1. amorphous In-Ga-Zn oxide (In:Ga:Zn = 1:3:2), O atom (bonded to 1 In, 2 Ga and 1 Zn; 3.02 Å from the defect) at an O vacancy (charge +2; the missing O was bonded to 1 In and 2 Ga; nearest metals Ga at 2.2 Å, In at 2.6 Å, Ga at 3.0 Å, Zn at 3.4 Å and In at 3.5 Å): DFT (r2SCAN) (remark: not checked against measurements; a learned potential made the glass; includes a lasting rearrangement of the glass; without the cell's charged background, about 0.2 eV higher per unit of positive charge; with the core hole its sign may differ) O 1s binding energy shift in the initial-state approximation, relative to the O mean in the pristine film 0.60 eV, O 1s binding energy shift without final-state effects, relative to the same atom in the absence of the defect -0.06 eV
2. gas-phase reaction PH2(tBu) + HF → PH2F + isobutane: PBE0-D3(BJ) absolute wavenumber of the transition state's imaginary normal mode 1019 cm⁻¹, interatomic distance between fluorine and hydrogen in the transition state, for the bond that breaks 1.363 angstrom, interatomic distance between phosphorus and carbon in the transition state, for the bond that breaks 2.330 angstrom, internuclear distance of the partially formed C-H bond in the activated complex 1.297 angstrom, internuclear distance of the partially formed P-F bond in the activated complex 2.082 angstrom
3. amorphous multicomponent oxide with In, Ga and Zn cations in a mole ratio of 1:1:2, O atom (bonded to 2 In, 1 Ga and 1 Zn; 2.94 Å from the defect) at interstitial H (charge -1; as H on metal; nearest metals Zn at 1.7 Å, In at 2.1 Å, Zn at 2.3 Å, Ga at 2.6 Å and In at 3.2 Å): HSE06 on r2SCAN geometries (remark: such values missed their lab check; a learned potential made the glass; usually not the lowest form at this charge) ¹⁷O quadrupolar coupling constant C_Q 2.79 MHz
4. amorphous multicomponent oxide with In, Ga and Zn cations in a mole ratio of 1:2:1, Ga atom (bonded to 4 O at 1.82 to 1.89 Å) (the lower in coupling of 2 such), melt-quench model no. 2, without defects: LAK on r2SCAN geometries (remark: such values missed their lab check; a learned potential made the glass) quadrupole interaction constant C_Q of the ⁷¹Ga nucleus -13.1 MHz
5. zinc blende GaP in F-43m, Zn_Ga defect, charge state -1, free-carrier scattering neglected, defect concentration 1 × 10²⁰ cm⁻³: r2SCAN + T-matrix and Boltzmann transport (remark: this method missed its lab check on dopants that give free carriers; the defect's scattering is probably a little low) average inverse relaxation time for phonon-defect scattering at 0.5 THz (force-constant change ΔK only) 0.0010 ns⁻¹, average inverse relaxation time for phonon-defect scattering at 1 THz (force-constant change ΔK only) 0.017 ns⁻¹, average inverse relaxation time for phonon-defect scattering at 1.5 THz (force-constant change ΔK only) 0.11 ns⁻¹, average inverse relaxation time for phonon-defect scattering at 2 THz (force-constant change ΔK only) 0.63 ns⁻¹, average inverse relaxation time for phonon-defect scattering at 3 THz (force-constant change ΔK only) 12 ns⁻¹
6. the gas-phase reaction AlH2(iPr) → AlH + C3H8: transition-state theory on PBE0-D3(BJ) (remark: not checked against measurements) log10 k_uni (s⁻¹) in the high-pressure limit at 200 °C -11.4, log10 k_uni (s⁻¹) in the high-pressure limit at 300 °C -7.2, log10 k_uni (s⁻¹) in the high-pressure limit at 400 °C -4.2
7. surface-aminated monoclinic HfO2(001) with 3.8 × 10¹⁴ bridging NH2/cm² and 3.8 × 10¹⁴ bridging OH/cm², after adsorption of 5.7 × 10¹⁴ HCl/cm², removal of one surface atom as H2O(g), A = 1.05 nm² per surface cell: HSE06//r2SCAN+rVV10 (remark: not checked against measurements; a rebuilt layer, which a real surface needn't reach; an upper bound; the starting surface has a lower form) energy cost of removal at the easiest site found, with any ligands abstracted from the surface 1.58 eV
8. adatom of Bi on free-standing pentagonal monolayer PdSe2: hybrid DFT (HSE06) (remark: such sites, shapes and spins missed their lab check) vertical height of Bi above the outermost atomic layer of the monolayer, charge state 0 1.19 angstrom, Bi Bader charge, charge state 0 0.74 e, net spin magnetic moment (q = -1) 0.0 μ_B, shortest Bi–Se bond length, charge state -1 2.65 angstrom, vertical height of Bi above the outermost atomic layer of the monolayer, charge state -1 1.26 angstrom, Bi Bader charge, charge state -1 0.82 e